First-principles data

| formula | case | functional | remark | result |
|---|---|---|---|---|
| amorphous InGaZnO4 of low density (5.53 g/cm³) | O atom (bonded to 3 In and 1 Ga; 3.64 Å from the defect) at interstitial H (charge +1; as a hydroxyl; nearest metals Ga at 2.3 Å, In at 2.8 Å, In at 2.9 Å, In at 3.2 Å and In at 3.3 Å) | LAK on r²SCAN geometries | such values missed their lab check; a learned potential made the glass | ¹⁷O C_Q -2.11 MHz |
| amorphous In-Ga-Zn oxide (In:Ga:Zn = 1:1:2) | O atom (bonded to 1 Ga and 2 Zn; 3.70 Å from the defect) at an O vacancy (charge 0; the missing O was bonded to 1 In, 1 Ga and 2 Zn; nearest metals In at 1.5 Å, Zn at 2.2 Å, Zn at 2.3 Å, Ga at 2.7 Å and Zn at 3.5 Å) | DFT (r2SCAN) | such values missed their lab check; a learned potential made the glass | ¹⁷O C_Q 4.39 MHz; asymmetry parameter η of the electric field gradient tensor 0.72 |
| amorphous In-Zn oxide (In:Zn = 1:1) | O atom (bonded to 1 In and 3 Zn at 1.98 to 2.16 Å), defect-free, quenched sample 3 | r²SCAN with semicore states | such values missed their lab check; a learned potential made the glass; the sign means little, as η is near 1 | ¹⁷O C_Q -2.15 MHz |
| Ga₂O₃ in the amorphous phase | O atom (bonded to 3 Ga; 3.29 Å from the defect) at an O vacancy (charge +2; the missing O was bonded to 2 Ga; nearest metals Ga at 2.4 Å, Ga at 2.7 Å, Ga at 3.0 Å, Ga at 3.3 Å and Ga at 3.5 Å) | LAK on r²SCAN geometries | such values missed their lab check; a learned potential made the glass | ¹⁷O C_Q 5.37 MHz |
| In₂O₃ in the amorphous phase | O atom (bonded to 4 In; 3.05 Å from the defect) at an O vacancy (charge +2; the missing O was bonded to 3 In; nearest metals In at 2.5 Å, In at 2.9 Å, In at 3.2 Å, In at 3.6 Å and In at 3.8 Å) | LAK on r²SCAN geometries | such values missed their lab check; a learned potential made the glass; includes a lasting rearrangement of the glass | ¹⁷O C_Q 2.49 MHz |
| amorphous oxide of In and Zn in the atomic ratio 5:1 | O atom (bonded to 3 In; 2.66 Å from the defect) at interstitial H (charge +1; as a hydroxyl; nearest metals Zn at 2.6 Å, In at 2.7 Å, Zn at 2.8 Å, In at 2.9 Å and In at 3.2 Å) | LAK on r²SCAN geometries | such values missed their lab check; a learned potential made the glass | ¹⁷O C_Q 3.01 MHz |
| amorphous In-Ga-Zn oxide (In:Ga:Zn = 3:1:2) | O atom (bonded to 2 In and 1 Ga; 2.88 Å from the defect) at interstitial H (charge -1; as H on metal; nearest metals Zn at 1.7 Å, In at 1.9 Å, Ga at 2.4 Å, Zn at 3.2 Å and In at 3.3 Å) | HSE06 on r²SCAN geometries | such values missed their lab check; a learned potential made the glass; usually not the lowest form at this charge | ¹⁷O C_Q 4.72 MHz |
| amorphous In-Ga-Zn-O (In:Ga:Zn = 1:3:2) | O atom (bonded to 3 Ga; 3.49 Å from the defect) at an O vacancy holding two H (charge +2; as one H on metal and a hydroxyl; the missing O was bonded to 2 In, 1 Ga and 1 Zn; nearest metals Ga at 1.7 Å, In at 2.2 Å, Zn at 2.6 Å, In at 2.7 Å and Ga at 3.7 Å) | LAK on r²SCAN geometries | such values missed their lab check; a learned potential made the glass | ¹⁷O C_Q 4.19 MHz |
| amorphous Ga-Zn oxide (Ga:Zn = 2:1) | O atom (bonded to 3 Ga at 1.87 to 1.93 Å) (the lower in coupling of 2 such), defect-free, quenched sample 1 | DFT (r2SCAN) | such values missed their lab check; a learned potential made the glass | ¹⁷O C_Q 5.56 MHz; asymmetry parameter η of the electric field gradient tensor 0.48 |
| amorphous In-Ga-Zn-O (In:Ga:Zn = 5:1:6) | O atom (bonded to 2 In and 1 Zn at 1.90 to 2.16 Å), defect-free, melt-quenched sample 3 | LAK on r²SCAN geometries | such values missed their lab check; a learned potential made the glass | ¹⁷O C_Q 4.15 MHz |
| amorphous In-Ga-Zn-O (In:Ga:Zn = 3:2:1) | O atom (bonded to 3 In; 3.24 Å from the defect) at interstitial H (charge -1; as H on metal; nearest metals In at 1.7 Å, Zn at 2.8 Å, In at 3.1 Å, Ga at 3.2 Å and Ga at 3.2 Å) | LAK on r²SCAN geometries | such values missed their lab check; a learned potential made the glass; usually not the lowest form at this charge | ¹⁷O C_Q 4.49 MHz |
| amorphous In-Zn oxide (In:Zn = 1:5) | O atom (bonded to 1 In and 3 Zn; 2.96 Å from the defect) (the lower in coupling of 2 such) at an O vacancy holding one H (charge +1; as H on metal; the missing O was bonded to 4 Zn; nearest metals Zn at 1.9 Å, Zn at 2.0 Å, Zn at 2.0 Å, Zn at 2.8 Å and Zn at 3.1 Å) | DFT (r2SCAN) | such values missed their lab check; a learned potential made the glass | ¹⁷O C_Q -1.57 MHz; asymmetry parameter η of the electric field gradient tensor 0.63 |